Computed values

β-Si3N4(0001) with 6.0 OH and 6.0 NH per nm², reaction O-H* + Hf(OiPr)4 → O-Hf(OiPr)3* + iPrOH (Hf(OiPr)4 = tetraisopropoxohafnium), 1.50 nm² cell | rev-vdW-DF2//r²SCAN+rVV10 (remark: not checked against measurements; the slab has a lower form) | energy of the adsorbed products relative to the separated reactants -1.41 eV | energy of the separated products relative to the separated reactants -0.63 eV | energy required to desorb the gaseous product 0.77 eV
the reaction Ru(acac)2(CO)2* + H* → Ru(acac)(CO)2* + Hacac* on Al-terminated RuAl(100), Hacac: acetylacetone (enol), acac: acetylacetonate | rev-vdW-DF2 (remark: this method puts whole depositions too far uphill) | ΔE of reaction with adsorbates at infinite separation -2.00 eV
gas-phase dissociation Ga(Me-amd) → Ga + Me-amd, Me-amd: N,N'-dimethylacetamidinato | B2GP-PLYP-D3(BJ)//ωB97X-D3(BJ) (remark: not checked against measurements) | bond strength (BDE, 0 K) 3.83 eV
yttrium platinum boride YPt2B [P6_222], r²SCAN geometry | r²SCAN + SOC + Boltzmann transport with a constant mean free path (remark: not checked against measurements) | transverse Lorentz-force magnetoresistance Δρ/ρ (mean over three axes, B × MFP = 100 T nm) 2.7 % | transverse Lorentz-force magnetoresistance Δρ/ρ (mean over three axes, B × MFP = 1000 T nm) 80 % | three-axis-averaged longitudinal orbital magnetoresistance at Bλ = 100 T·nm 0.85 % | three-axis-averaged longitudinal orbital magnetoresistance at Bλ = 1000 T·nm 14 %
amorphous In-Ga-Zn oxide (In:Ga:Zn = 4:2:3), Zn atom (bonded to 4 O; 2.66 Å from the defect) at interstitial H (charge -1; as a hydroxyl; nearest metals Zn at 2.7 Å, Ga at 2.7 Å, Zn at 2.7 Å, In at 2.8 Å and In at 3.0 Å) | DFT-r2SCAN (remark: such values missed their lab check; a learned potential made the glass; metals trap two of the electrons, and in HSE06 such forms are almost never as stable as charge +1; includes a lasting rearrangement of the glass) | C_Q (e²qQ/h) of ⁶⁷Zn 25.6 MHz | electric field gradient asymmetry parameter 0.34
gas-phase dissociation TiCp(OMe) → Ti(OMe) + Cp | r²SCAN-D4//ωB97X-D3(BJ) (remark: not checked against measurements; a ground state's spin is unsure) | bond strength (BDE, 0 K) 4.46 eV
bare TiN(100) slab, (1-ethyl-1,4-cyclohexadiene)(ethylbenzene)ruthenium adsorbed on a full inhibitor layer of butanal (bound by butanal → C4H7O* + ½ H2; 5.6 per nm²), less one molecule per cell,, lateral cell area: 1.78 nm² | transition-state theory on r²SCAN+rVV10 (remark: not checked against measurements; with estimated vibrations) | Arrhenius activation energy of molecular desorption at 250 °C 0.64 eV | log10(ν_des / s⁻¹) for desorption of the intact molecule at 250 °C 19.1 | log10 of the molecular desorption rate constant in s⁻¹ at 150 °C 11.4 | log10 of the molecular desorption rate constant in s⁻¹ at 250 °C 12.9
the gas-phase reaction Si(CH2SiMe3)(NMe2)3 → Si(NMe2)3 + CH2SiMe3 | a collision-limit estimate on PBE0-D3(BJ) (remark: not checked against measurements) | log10 of the upper-bound first-order rate constant (s⁻¹) in the high-pressure limit at 200 °C -19.0 | log10 of the upper-bound first-order rate constant (s⁻¹) in the high-pressure limit at 300 °C -11.8 | log10 of the upper-bound first-order rate constant (s⁻¹) in the high-pressure limit at 400 °C -6.8
Ga-adatom-stabilized clean GaN(0001)-(2×2) surface, neutral Mg atom on Ga's site, 1.05 nm² slab cell | HSE06-D3(BJ)//r²SCAN+rVV10 (remark: r2SCAN+rVV10 missed its lab check; the polar slab has an unscreened field) | segregation energy from the fifth atomic layer to an adatom's place (negative if favourable) 0.92 eV | segregation energy from the fifth atomic layer to the top atomic layer (a site that bears an adatom) (negative if favourable) -0.31 eV | segregation energy from the fifth atomic layer to the top atomic layer (a threefold site) (negative if favourable) -0.54 eV | segregation energy E_seg in the third atomic layer relative to the fifth (negative if favourable) -0.11 eV
α-cristobalite SiO2(101) with 4.9 single silanols per nm², etch step (*O)2Si(OH)2 + H2O(g) + NH3(g) → (*O)Si(OH)3 + *OH + NH3(g) (H2O breaking the Si-O back bond, with NH3 as the proton's relay; once the site has reacted with 1 H2O), 1.63 nm² cell | RPBE//r²SCAN+rVV10 (remark: not checked against measurements; a better way to the gas may need less) | desorption energy E_des of the volatile product 0.39 eV
titanium adatom on the mixed silicon–titanium termination of Mn5Si3-type Ti5Si3(0001), unreconstructed surface, lowest-energy termination | DFT-PBEsol (remark: not checked against measurements; uses lower magnetic states in which it wasn't relaxed) | 300 °C effective formation energy referred to the bulk crystal at stoichiometry 0.16 eV
gaseous BH2(CF3), name: (trifluoromethyl)borane | ωB97M-V//ωB97X-D3(BJ) | proportion of B 2p character in the extra electron's orbital in the optimised anion structure 84 % | proportion of C 2p character in the extra electron's orbital in the optimised anion structure 5 % | proportion of F 2p character in the extra electron's orbital in the optimised anion structure 5 % | root-mean-square (RMS) radius of the orbital occupied by the extra electron in the geometry-optimized anion 1.8 angstrom
Ta_4 on clean AlN(10-10), lowest-energy geometry found, no chemical reaction with the support | HSE06+D3(BJ)//r²SCAN+rVV10 (remark: the same calculation in r2SCAN+rVV10 missed its lab check; the program warned about an electronic state; the flat form isn't level) | energy released per atom when isolated adatoms aggregate into the cluster (positive if exothermic) 1.52 eV | binding energy per atom relative to free atoms (positive = bound) 6.12 eV
intermetallic LiRhGa2 [Fm-3m], single-crystalline, specularity parameter p = 0, average over crystal orientations | r²SCAN + a Boltzmann size-effect model (remark: not checked against measurements; its bulk resistivity comes from a calculation that missed its lab check) | resistivity at 295 K for a film thickness of 5 nm 24.4 μΩ-cm | resistivity at 295 K for a film thickness of 10 nm 20.3 μΩ-cm | resistivity at 295 K for a film thickness of 20 nm 18.3 μΩ-cm | resistivity at 295 K for a film thickness of 50 nm 17.2 μΩ-cm
gas-phase dissociation Ir(EtCp)(C2H4)⁺ → Ir(C2H4) + EtCp⁺ | ωB97M-V//ωB97X-D3(BJ) (remark: not checked against measurements; a ground state's spin is unsure) | energy of dissociation at 0 K 5.21 eV
Ir_3 cluster adsorbed on Ti(0001), lowest-energy structure lying parallel to the surface | DFT-PBEsol (remark: includes a change of the slab's own moment; the program warned about an electronic state; the slab's magnetism may be an artefact) | minimum Ir–Ir distance within the cluster 2.71 angstrom | minimum distance to surface Ti atoms 2.31 angstrom | net Hirshfeld spin moment of the cluster 0.0 μ_B | adhesion energy from a single-point free-cluster reference at the supported geometry (positive if bound) 20.77 eV
Ni in place of one Rh atom 4.0 Å below the Rh(110) surface | RPBE on rescaled rev-vdW-DF2 geometries (remark: the same calculation in rev-vdW-DF2 missed its lab check on pure metals) | energy of substituting an atom from ferromagnetic solid nickel for rhodium, with the removed atom going to solid rhodium 0.13 eV | energy of segregation from the corresponding site 5.2 Å deep to this site (negative if favorable) 0.01 eV
bare W(110), Mo atom (in C8H22MoN4; bonded to H and 4 N, and to 2 W of the surface) of reacted Mo(NMe2)4 (split into C8H22MoN4 (on W) and 2 × H (on W)), coverage 0.88 per nm² | r²SCAN on r²SCAN+rVV10 geometries (remark: other products may be lower) | ground-state Bader charge of Mo 1.34 e | Bader atomic charge q(Mo) in the core-hole final state, hole charge counted 0.88 e | core-hole-induced increase in the adsorbate's Bader electron count (overestimates CT) 1.20
GeHF2-SiH3 in water, reactant, before attack at the bond written as a dash | B3LYP-D4/C-PCM | Ge-Si bond distance (bond to the leaving group) 2.399 angstrom
rutile SnO2 [P42/mnm], C on O's site, charge -1, spin 1/2, about C2v symmetry, nucleus: O with 3 Sn at 1.99 to 2.12 Å, 2.72 Å from the atom with the most spin | DD-PBE0 on HSE06 geometries | isotropic ¹⁷O hyperfine constant A_iso 7.29 MHz | anisotropic ¹⁷O hyperfine coupling constant b (A∥ = a + 2b) -1.38 MHz | ¹⁷O quadrupolar coupling constant C_Q 5.81 MHz | net spin within the atom's Voronoi cell 0.002 electrons
reaction Ru(EtCp)2* + H* → Ru(EtCp)* + EtCpH* on Ru/Si-terminated CsCl-type RuSi(110), EtCpH: 1-ethylcyclopentadiene | harmonic transition-state theory on optB88-vdW//rev-vdW-DF2 (remark: the same calculation in rev-vdW-DF2 missed its lab check on barriers; the path may rise further; only an estimate, as no saddle converged) | log₁₀(k_1/s⁻¹), forward step, per site with θ = 1 for each adsorbed reactant, T = 200 °C 7.9 | log₁₀(k_1/s⁻¹), forward step, per site with θ = 1 for each adsorbed reactant, T = 300 °C 8.6 | log₁₀(k_1/s⁻¹), forward step, per site with θ = 1 for each adsorbed reactant, T = 400 °C 9.2 | lg(k_rev/s⁻¹) at 300 °C, site-normalised, unit coverages 2.1
CuAu-type InGaAs2, gallium-site vacancy neighboring a hydrogen interstitial defect, ordered alloy, lowest-energy configuration for each charge state | DFT-HSE06 (remark: not checked against measurements) | (0/-) charge transition level above the VBM 0.06 eV | shift per unit pressure of the (0/-1) defect level measured from the valence band edge, E_T − E_V -16 meV/GPa | d(E_C − E_T)/dp, 0/-1 level 120 meV/GPa
Ru [P6_3/mmc], under uniaxial strain perpendicular to (0001), in-plane lattice parameters fixed | DFT-r2SCAN (remark: past the first instability in r2SCAN) | true tensile stress at 9% strain 43.1 GPa | true tensile stress at 12% strain 50.8 GPa | true tensile stress at 15% strain 55.6 GPa | true tensile stress at 18% strain 57.4 GPa | true tensile stress at 21% strain 57.0 GPa | true tensile stress at 24% strain 55.3 GPa
gas-phase dissociation SbHMe2⁺ → SbHMe⁺ + CH3 | ωB97M-V//ωB97X-D3(BJ) (remark: not checked against measurements) | energy of dissociation at 0 K 2.23 eV